DFT results

We ran HSE06 on silicon at the hafnium position in ferroelectric orthorhombic HfO₂ (charge +1, spin 1/2, about C1 symmetry, nucleus: O with 1 Si at 1.78 Å and 2 Hf at 2.48 to 2.72 Å, with the most spin) (remark: the electron may be partly the host's own) and found that its isotropic ¹⁷O hyperfine constant A_iso is -50.9 MHz, its anisotropic part b of the ¹⁷O hyperfine interaction (A∥ = a_iso + 2b) is -113 MHz, its ¹⁷O quadrupolar coupling constant CQ is -11.1 MHz, its η is 0.78, its N↑ − N↓ in the atom's Voronoi cell is 0.726 electrons and its s-orbital spin population in the atom's PAW sphere is 0.012 electrons.

When an aluminum self-interstitial in alpha-Al₂O₃ (charge -2, spin 1/2, about C3 symmetry, nucleus: O with 4 Al at 1.85 to 1.94 Å, 1.89 Å from the atom with the most spin, mean of 3 alike) is calculated with PBEsol on HSE06 geometries (remark: the state is in doubt), the isotropic ¹⁷O hyperfine constant A_iso is -41.0 MHz, the anisotropic part b of the ¹⁷O hyperfine interaction (A∥ = a_iso + 2b) is -6.70 MHz, the ¹⁷O quadrupolar coupling constant CQ is -2.17 MHz and the N↑ − N↓ in the atom's Voronoi cell is 0.053 electrons.

We ran PBEsol on HSE06 geometries on the complex formed by nitrogen at the oxygen position and nitrogen at the oxygen position in bixbyite In₂O₃ in Ia3̄ (charge +1, spin 1/2, about C2 symmetry, nucleus: O with 4 In at 2.11 to 2.24 Å, 2.92 Å from the atom with the most spin, mean of 2 alike) (remark: rough, as it's sensitive to the k-mesh) and found that its isotropic ¹⁷O hyperfine constant A_iso is 1.53 MHz and its anisotropic part b of the ¹⁷O hyperfine interaction (A∥ = a_iso + 2b) is -1.47 MHz.

We ran HSE06 on the complex formed by nitrogen at the oxygen position and gallium at the silicon position in alpha-quartz SiO₂ in P3₂21 (charge 0, spin 1, about C1 symmetry, nucleus: O with 2 Si at 1.59 to 1.62 Å, 2.67 Å from the atom with the most spin) and found that its isotropic ¹⁷O hyperfine constant A_iso is -0.83 MHz, its anisotropic part b of the ¹⁷O hyperfine interaction (A∥ = a_iso + 2b) is -3.12 MHz, its ¹⁷O quadrupolar coupling constant CQ is -5.24 MHz, its η is 0.34, its N↑ − N↓ in the atom's Voronoi cell is 0.037 electrons and its s-orbital spin population in the atom's PAW sphere is 0.001 electrons.

We ran DD-PBE0 on HSE06 geometries on copper at the zirconium position in baddeleyite (ZrO₂) (charge 0, spin 1/2, about C1 symmetry, nucleus: O with 3 Zr at 2.07 to 2.18 Å, 2.67 Å from the atom with the most spin) and found that its isotropic ¹⁷O hyperfine constant A_iso is -5.39 MHz, its anisotropic part b of the ¹⁷O hyperfine interaction (A∥ = a_iso + 2b) is -5.34 MHz, its ¹⁷O quadrupolar coupling constant CQ is 1.03 MHz and its N↑ − N↓ in the atom's Voronoi cell is 0.029 electrons.

When aluminum at the zirconium position in monoclinic HfZrO₄ in Pc (polar orthorhombic phase, Hf and Zr in alternate (001) planes, charge 0, spin 1/2, about C1 symmetry, nucleus: O with 2 Zr at 2.00 to 2.26 Å and 1 Hf at 2.13 Å, 2.68 Å from the atom with the most spin) is calculated with PBEsol on HSE06 geometries (remark: a lower, rearranged state exists), the isotropic ¹⁷O hyperfine constant A_iso is -6.70 MHz, the anisotropic part b of the ¹⁷O hyperfine interaction (A∥ = a_iso + 2b) is -13.5 MHz, the ¹⁷O quadrupolar coupling constant CQ is 1.60 MHz and the N↑ − N↓ in the atom's Voronoi cell is 0.085 electrons.

When the complex formed by an interstitial hydrogen atom and nitrogen at the oxygen position in anatase (TiO₂) (charge +1, spin 1/2, about Cs symmetry, nucleus: O with 3 Ti at 1.92 to 2.05 Å, 2.55 Å from the atom with the most spin, mean of 2 alike) is calculated with r2SCAN on HSE06 geometries (remark: this charge is never the stable one; in a test radical the isotropic part was over 25% off the all-electron value), the isotropic ¹⁷O hyperfine constant A_iso is -16.8 MHz and the anisotropic part b of the ¹⁷O hyperfine interaction (A∥ = a_iso + 2b) is -9.40 MHz.